BiSbS3 (Pnma) by r²SCAN+rVV10 -> slope of Eg versus pressure -101 meV/GPa, theoretical band gap volume deformation potential 3.20 eV, theoretical hydrostatic deformation potential of the lowest direct gap (dE/d ln V) 3.61 eV, bulk modulus under hydrostatic loading 31.6 GPa
CCl2F2 (R-12) (Fdd2) by r²SCAN+rVV10 -> slope of Eg versus pressure -73.0 meV/GPa, theoretical band gap volume deformation potential 0.67 eV, theoretical hydrostatic deformation potential of the lowest direct gap (dE/d ln V) 0.67 eV, bulk modulus under hydrostatic loading 9.1 GPa